{"formula": "K2CaTiSe4", "sg": "P-1", "case": "ordered, space group P-1", "xc": "r²SCAN0", "remark": "doubtful: it includes the strain energy of another functional's geometry", "energy relative to the ordered P2/m structure [meV atom⁻¹]": -31.44}
{"formula": "Y4SiGeTe2", "sg": "Cmmm", "xc": "PET-OMAD-S (machine-learned potential)", "energy relative to the ordered P2/m structure [meV atom⁻¹]": 84.97}
{"formula": "Ba4GeTeIBr", "sg": "Imma", "case": "Imma-ordered, unlike-pair fraction 50%", "xc": "SevenNet-l3i5 (machine-learned potential)", "energy relative to the ordered P2/m structure [meV atom⁻¹]": -0.262}
{"formula": "La4PtSeS2", "sg": "Imma", "case": "Imma-ordered, unlike-pair fraction 62%", "xc": "HSE06 hybrid DFT", "remark": "doubtful: it includes the strain energy of another functional's geometry", "energy relative to the ordered P2/m structure [meV atom⁻¹]": 7.301}
{"formula": "Pb4SSe2Te", "sg": "Cmmm", "xc": "PET-OMAD-S (machine-learned potential)", "energy relative to the ordered P2/m structure [meV atom⁻¹]": -13.55}
{"formula": "Ga2SeS", "sg": "R3m", "case": "R3m-ordered, unlike-pair fraction 33%", "xc": "CAM-B3LYP", "remark": "doubtful: it includes the strain energy of another functional's geometry", "energy relative to the ordered P2/m structure [meV atom⁻¹]": 6.042}
{"formula": "BaSrCdLaTe4", "sg": "Imma", "case": "Imma order with 100% unlike pairs", "xc": "HSE06 hybrid DFT", "remark": "doubtful: it includes the strain energy of another functional's geometry", "energy relative to the ordered P2/m structure [meV atom⁻¹]": 15.37}
{"formula": "Ca2AgSbS4", "sg": "Imma", "case": "Imma order with 46% unlike pairs", "xc": "DFT (PBEsol)", "energy relative to the ordered P2/m structure [meV atom⁻¹]": -0.630}
{"formula": "Mg2ZrTaN4", "sg": "Imma", "case": "Imma-ordered, unlike-pair fraction 62%", "xc": "DFT-LDA", "remark": "doubtful: it includes the strain energy of another functional's geometry", "energy relative to the ordered P2/m structure [meV atom⁻¹]": 13.94}
{"formula": "Y4SiPTeSe", "sg": "Imma", "case": "C2/m order with 50% unlike pairs", "xc": "r²SCAN+SOC", "remark": "doubtful: it includes the strain energy of another functional's geometry", "energy relative to the ordered P2/m structure [meV atom⁻¹]": 2.007}
{"formula": "SrCaSnGeSe4", "sg": "P1", "xc": "TM", "remark": "doubtful: it includes the strain energy of another functional's geometry", "energy relative to the ordered P2/m structure [meV atom⁻¹]": -20.72}
{"formula": "Cd2HfZrN4", "sg": "Cmmm", "xc": "HISS+SOC", "remark": "doubtful: it includes the strain energy of another functional's geometry", "energy relative to the ordered P2/m structure [meV atom⁻¹]": 266.2}
{"formula": "CoPtSe4", "sg": "P1", "xc": "r2SCAN meta-GGA", "remark": "doubtful: it includes the strain energy of another functional's geometry", "energy relative to the ordered P2/m structure [meV atom⁻¹]": -0.103}
{"formula": "Sc5Ga3N8", "sg": "C222", "xc": "RPA@r²SCAN", "energy relative to the ordered P2/m structure [meV atom⁻¹]": 8.985}
{"formula": "KRb2Ag3O6", "sg": "C2/m", "case": "C2/m-ordered, unlike-pair fraction 67%", "xc": "r2SCAN meta-GGA", "energy relative to the ordered P2/m structure [meV atom⁻¹]": 0.129}
{"formula": "Sc3AlN4", "sg": "C2/m", "xc": "DFT (PBEsol)", "energy relative to the ordered P2/m structure [meV atom⁻¹]": -8.443}
{"formula": "MgSn2HgSe4", "sg": "Imma", "case": "Imma order with 46% unlike pairs", "xc": "PET-OMat-S (machine-learned potential)", "energy relative to the ordered P2/m structure [meV atom⁻¹]": 0.268}
{"formula": "La4GeP2Se", "sg": "Cmmm", "xc": "PET-OMat-S (machine-learned potential)", "energy relative to the ordered P2/m structure [meV atom⁻¹]": 22.90}
{"formula": "La4Ge2SSe", "sg": "Imma", "case": "Imma order with 62% unlike pairs", "xc": "rMS-RPBEl", "remark": "doubtful: it includes the strain energy of another functional's geometry", "energy relative to the ordered P2/m structure [meV atom⁻¹]": -11.00}
{"formula": "Au4SnGeSb2", "sg": "Imma", "case": "Imma-ordered, unlike-pair fraction 46%", "xc": "vdW-DF-C09", "remark": "doubtful: it includes the strain energy of another functional's geometry", "energy relative to the ordered P2/m structure [meV atom⁻¹]": 2.486}
{"formula": "Sr4PSbICl", "sg": "P-1", "case": "ordered, space group P-1", "xc": "DFT (PBEsol)", "energy relative to the ordered P2/m structure [meV atom⁻¹]": -4.680}
{"formula": "HfTiTe4", "sg": "P2/c", "xc": "r2SCAN meta-GGA", "remark": "doubtful: it includes the strain energy of another functional's geometry", "energy relative to the ordered P2/m structure [meV atom⁻¹]": -0.750}
{"formula": "PbCdSn2Se4", "sg": "Imma", "xc": "DFT (PBEsol)", "energy relative to the ordered P2/m structure [meV atom⁻¹]": 0.026}
{"formula": "HfZr2PtSe8", "sg": "Pm", "xc": "HSE06+D3(BJ)", "remark": "doubtful: it includes the strain energy of another functional's geometry", "energy relative to the ordered P2/m structure [meV atom⁻¹]": -2.821}